Calculated properties

Within MACE-MPA-0 (machine-learned potential), Sn3Si5 (R3m) is found to have a minimum optical phonon frequency ω_min at the Γ point (imaginary modes negative) of 49.18 1/cm. Within PBEsol, HfBaSiO5 (C2/c) is found to have a minimum optical phonon frequency ω_min at the Γ point (imaginary modes negative) of 27.86 1/cm, an average high-frequency dielectric constant of 3.741 and a polarization-averaged long-wavelength refractive index of 1.934. Within EAM (force field), PtAu2 (C2/m) (-1.2% uniaxial strain along [100]) is found to have a minimum optical phonon frequency ω_min at the Γ point (imaginary modes negative) of 73.99 1/cm. Ti3W2Ru (P4/mmm) was studied in SevenNet-0 (machine-learned potential), where its minimum optical phonon frequency ω_min at the Γ point (imaginary modes negative) equals 65.10 1/cm. OsCsF6 (R-3) (under uniaxial strain of -1.5% in the [1-100] direction) was studied in PBEsol, where its minimum optical phonon frequency ω_min at the Γ point (imaginary modes negative) equals 47.41 1/cm. Within PBEsol, ZnPd2V (P4/mmm) (lattice parameters set to VNi2Zn values) is found to have a minimum optical phonon frequency ω_min at the Γ point (imaginary modes negative) of 149.4 1/cm. PdEuGe3 (I4mm) (lattice parameters set to EuNiGe3 values) was studied in SevenNet-l3i5 (machine-learned potential), where its minimum optical phonon frequency ω_min at the Γ point (imaginary modes negative) equals 48.99 1/cm. Ba2GaAl (R3m) was studied in r2SCAN, where its minimum optical phonon frequency ω_min at the Γ point (imaginary modes negative) equals 53.74 1/cm. Within MACE-MPA-0 (machine-learned potential), BaCuSn3 (I4mm) (+1% biaxial strain in the (100) plane, other dimensions held) is found to have a minimum optical phonon frequency ω_min at the Γ point (imaginary modes negative) of 55.76 1/cm. SnCu2Te3 (Imm2) was studied in LDA, where its minimum optical phonon frequency ω_min at the Γ point (imaginary modes negative) equals 44.87 1/cm. Within PBEsol, CuNiRhTi (Pmmm) is found to have a minimum optical phonon frequency ω_min at the Γ point (imaginary modes negative) of 168.8 1/cm. Mg3Ge2ZnO6 (Pm) was studied in r2SCAN+rVV10, where its minimum optical phonon frequency ω_min at the Γ point (imaginary modes negative) equals -230.9 1/cm. Mg2In2S2Se3 (P-3m1) was studied in LDA, where its minimum optical phonon frequency ω_min at the Γ point (imaginary modes negative) equals 26.59 1/cm. AlYF6 (Fm-3m) was studied in r2SCAN, where its minimum optical phonon frequency ω_min at the Γ point (imaginary modes negative) equals -25.45 1/cm, its average high-frequency dielectric constant equals 1.887, its polarization-averaged long-wavelength refractive index equals 1.374 and its birefringence Δn (ne − no) equals 0.000. RuSi (Pnma) was studied in SevenNet-l3i5 (machine-learned potential), where its minimum optical phonon frequency ω_min at the Γ point (imaginary modes negative) equals 98.90 1/cm. Within PBEsol, ZnCaGe (P63mc) (P = 0.5 GPa) is found to have a minimum optical phonon frequency ω_min at the Γ point (imaginary modes negative) of 86.76 1/cm. Al3InPAs3 (Pmm2) (P = 8 GPa) was studied in r2SCAN, where its minimum optical phonon frequency ω_min at the Γ point (imaginary modes negative) equals 51.53 1/cm, its average high-frequency dielectric constant equals 8.367 and its polarization-averaged long-wavelength refractive index equals 2.893. Within r2SCAN, L12 PtPd3 (Pm-3m) is found to have a minimum optical phonon frequency ω_min at the Γ point (imaginary modes negative) of 133.8 1/cm, an electron-phonon coupling parameter of 0.443 and an electronic MFP λe (T = 300 K) of 6.440 nm. SnInNb (Cmcm) was studied in r2SCAN, where its minimum optical phonon frequency ω_min at the Γ point (imaginary modes negative) equals 68.94 1/cm. Within r2SCAN, Be2SSe (I-42d) (P = 5 GPa) is found to have a minimum optical phonon frequency ω_min at the Γ point (imaginary modes negative) of 166.4 1/cm, a Tr(κL)/3 at 300 K of 67.87 W/m-K, a κL (⊥ c, 300 K) of 67.17 W/m-K, a lattice thermal conductivity κL along c at 300 K of 69.29 W/m-K and an average lattice thermal conductivity of the isotopically pure crystal at 300 K of 89.18 W/m-K. Within r2SCAN, Pb4SnS2Te3 (Cm) is found to have a minimum optical phonon frequency ω_min at the Γ point (imaginary modes negative) of 27.99 1/cm. Within r2SCAN, In5GaS8 (I-4) is found to have a minimum optical phonon frequency ω_min at the Γ point (imaginary modes negative) of 25.09 1/cm. MnBaO2 (Cmcm) (lattice parameters set to BaCuO2 values) was studied in MACE-MPA-0 (machine-learned potential), where its minimum optical phonon frequency ω_min at the Γ point (imaginary modes negative) equals -33.32 1/cm. Bi2AsS (R-3m) was studied in PBEsol, where its minimum optical phonon frequency ω_min at the Γ point (imaginary modes negative) equals 51.70 1/cm. Within PET-OMat-S (machine-learned potential), Al2GaInN4 (I-42m) is found to have a minimum optical phonon frequency ω_min at the Γ point (imaginary modes negative) of 171.5 1/cm. Within PBEsol, Pb5Se4Te (Immm) is found to have a minimum optical phonon frequency ω_min at the Γ point (imaginary modes negative) of 20.97 1/cm. Within MACE-MPA-0 (machine-learned potential), TaLaBa2O6 (R-3) (under uniaxial strain of +1.6% in the [1-100] direction) (remark: doubtful: the cells may differ in a second way, such as a distortion that only some of them made, so their differences needn't come from the stated change) is found to have a minimum optical phonon frequency ω_min at the Γ point (imaginary modes negative) of 62.06 1/cm. LiSeSbS (Pm) was studied in PET-OMAD-S (machine-learned potential), where its minimum optical phonon frequency ω_min at the Γ point (imaginary modes negative) equals 59.87 1/cm. Within PBEsol, Ga7P2AsSb4 (R3m) is found to have a minimum optical phonon frequency ω_min at the Γ point (imaginary modes negative) of 29.06 1/cm, a Tr(κL)/3 at 300 K of 14.64 W/m-K, a κL (⊥ c, 300 K) of 15.81 W/m-K and an average lattice thermal conductivity of the isotopically pure crystal at 300 K of 14.89 W/m-K. Ba2Cu2STeSe (Cm) (-1% biaxial strain in the (001) plane) was studied in r2SCAN, where its minimum optical phonon frequency ω_min at the Γ point (imaginary modes negative) equals 49.86 1/cm. Within HSE06, CdPdInBa (R3m) is found to have a minimum optical phonon frequency ω_min at the Γ point (imaginary modes negative) of 60.20 1/cm. AgIn (P63/mmc) was studied in rev-vdW-DF2, where its minimum optical phonon frequency ω_min at the Γ point (imaginary modes negative) equals 88.39 1/cm.